DFT results

Within HSE06, V_O with NH added, near the amorphous HfO$_2$/amorphous InGa$_3$Zn$_2$O$_8$ interface (0.7 Å into the a-InGa$_3$Zn$_2$O$_8$ from interface 1) (remark: one site in one model; shallow levels aren't counted; the passivant doesn't stay bonded at the defect; includes a wider rearrangement of the stack) is found to have a stable charge state at the VBM of amorphous InGa$_3$Zn$_2$O$_8$ of 4 e and a stable charge state at the CBM of amorphous InGa$_3$Zn$_2$O$_8$ of 0.00 e.
Within r2SCAN with HSE06 band edges, a tantalum-for-silicon substitution in α-Si$_3$N$_4$ (6c Wyckoff site, 4 N neighbors, mean distance 1.74 Å) (remark: spin-orbit coupling matters here, and is left out; less sure for a partly filled d or f shell; a charge may not be stable; an unsure finite-size correction; the carriers may be the host's own; the host's gap may be too narrow; this method missed its lab check) is found to have a charge-state transition level (3-/4-) referenced to the VBM of 5.96 eV and a charge-state transition level (3-/4-) under the CBM of 0.17 eV.
Within PBE0-D3(BJ)//ωB97X-D3(BJ), gaseous Ta(vinyl)Cl4 (name: tetrachloro(vinyl)tantalum) (remark: not checked against measurements) is found to have an ionisation energy (vertical) of 10.19 eV, an IP_ad (cation rearranges during geometry optimization) of 8.68 eV, an electron affinity (vertical) of 1.97 eV, an adiabatic electron affinity (AEA) of 2.22 eV and a vertical electron detachment energy of the anion of 2.48 eV.
Within r2SCAN+rVV10, an inhibitor layer of 2,2,6,6-tetramethyl-3,5-heptanedione (enol) (bound by Hthd → C11H19O2* + ½ H2) on bare ruthenium(0001) (1.57 nm² surface unit cell, packing density 0.6 molecules/nm²) is found to have a Φ of 4.14 eV.
Within RPBE, Rh (space group Fm-3m) (in biaxial tension in (110), equal strains in the plane, free along its normal) is found to have an average in-plane true stress at 0.8% biaxial strain of 3.90 GPa, an average in-plane true stress at 2% biaxial strain of 9.23 GPa, an average in-plane true stress at 4% biaxial strain of 16.7 GPa, an average in-plane true stress at 6% biaxial strain of 22.4 GPa and an average in-plane true stress at 8% biaxial strain of 26.7 GPa.
gaseous TiF2⁺ (doublet, cation of: titanium difluoride) was studied in ωB97X-D3(BJ), where its q$_{Hirshfeld}$(Ti) equals 1.32 e, its Hirshfeld partial charge on each fluorine atom equals -0.16 e, its spin population (Hirshfeld) of the titanium atom equals 1.00 and its Hirshfeld atomic spin population of each F equals 0.00.
A Zn atom (neighbours O at 1.91, 1.98, 2.02 and 2.09 Å; H at 1.83 Å; nearest metal Zn at 2.87 Å; 1.83 Å from the defect) at interstitial H (charge 0; as H on metal; nearest metals Zn at 1.8 Å, Zn at 1.9 Å, Zn at 2.6 Å, Ga at 2.6 Å and Zn at 3.0 Å) in a-In–Ga–Zn–O with cation ratio In:Ga:Zn = 2:1:3 was studied in r2SCAN (remark: a learned potential made the glass; the structure isn't a minimum in HSE06; this form is never the stable one in HSE06), where its s-orbital spin population in the atom's PAW sphere equals -0.005 electrons, its p-orbital spin population in the atom's PAW sphere equals 0.004 electrons and its spin-up minus spin-down d occupation in the atom's PAW sphere equals 0.050 electrons.
Interstitial titanium in baddeleyite-type HfO$_2$ (charge -1, spin 1/2, about C1 symmetry, nucleus: Hf with 7 O at 2.10 to 2.28 Å and 1 Ti at 2.58 Å, 2.58 Å from the atom with the most spin) was studied in HSE06 (remark: hardly checked against measurements for such a metal; the orbital term is left out, and may be large; the isotropic part lacks core polarization), where its ¹⁷⁷Hf principal hyperfine coupling constant (smallest in magnitude) equals 67.2 MHz, its intermediate-magnitude principal value of the ¹⁷⁷Hf hyperfine tensor equals 73.3 MHz and its largest-magnitude principal value of the ¹⁷⁷Hf hyperfine tensor equals 105 MHz.